Calculated properties

When the Va_Si-As_Si associate in 4H-SiC in P6_3mc (4H polytype, charge -1, spin 1, on the quasi-cubic site of Si and the quasi-cubic site of Si, about C1 symmetry) is calculated with HSE06 (remark: such values missed their lab check; not corrected for spin contamination), the electron spin dipole-dipole part of the fine-structure parameter D is -2402 MHz and the spin-spin ZFS parameter abs(E_SS) is 564 MHz.
We ran r2SCAN on HSE06 geometries on B on C's site next to a vacancy of C in C in Fd-3m (charge -1, spin 1, about C3v symmetry) (remark: such values missed their lab check; not corrected for spin contamination) and found that its electron spin dipole-dipole part of the fine-structure parameter D is 4473 MHz and its spin-spin ZFS parameter abs(E_SS) is 0.00 MHz.
When the N_O-Al_Si associate in low quartz (SiO2) (charge 0, spin 1, about C1 symmetry) is calculated with HSE06 (remark: such values missed their lab check; not corrected for spin contamination; values under 150 MHz may be the supercell's), the electron spin dipole-dipole part of the fine-structure parameter D is 50011 MHz and the spin-spin ZFS parameter abs(E_SS) is 57 MHz.